Calculated properties

When oxygen vacancy near the a-Al₂O₃/a-InGa₃Zn₂O₈ interface (2.6 Å into the amorphous InGa3Zn2O8 from interface 1) is calculated with TASK (remark: one site in one model; the glass itself may hold the carrier; includes a wider rearrangement of the stack; a lower structure may be missing; the same calculation in HSE06 missed its lab check), the +2/0 CTL referenced to the VBM of amorphous InGa₃Zn₂O₈ is 2.00 eV. When the 13 O atoms (those within 4 Å of the defect) at an O vacancy (charge 0; the missing O was bonded to 2 Ga and 1 Zn; nearest metals Zn at 1.4 Å, Ga at 1.6 Å, Ga at 2.6 Å, Ga at 3.2 Å and Zn at 3.5 Å) in melt-quenched amorphous InGaZnO₄ (quench rate 3 K/ps) is calculated with r2SCAN meta-GGA (remark: not checked against measurements; a learned potential made the glass), the mean O 1s ΔBE (initial state, same atoms, defective minus defect-free) is -0.13 eV. When CH₃CHO adsorbed on the Rh(111) surface is calculated with detailed balance with unit sticking on r2SCAN+rVV10//rev-vdW-DF2 (remark: the same calculation in rev-vdW-DF2 missed its lab check on binding energies; some starts fell apart, so it may be short-lived; the slab's lower magnetic state isn't used), the log10 k_des (s⁻¹) at 200 °C is 4.9, the log10 k_des (s⁻¹) at 300 °C is 7.1 and the log10 k_des (s⁻¹) at 400 °C is 8.7. We ran r2SCAN meta-GGA on an O atom (bonded to 1 Ga and 2 Zn; 2.64 Å from the defect) at interstitial H (charge +1; as a hydroxyl; nearest metals Zn at 2.4 Å, Zn at 2.5 Å, Zn at 2.7 Å, Ga at 2.9 Å and In at 2.9 Å) in amorphous mixed oxide of indium, gallium and zinc in the atomic proportions 1:3:6 (remark: such values missed their lab check; a learned potential made the glass; the sign means little, as η is near 1) and found that its ¹⁷O quadrupolar coupling constant C_Q is 2.95 MHz and its η_Q is 0.92.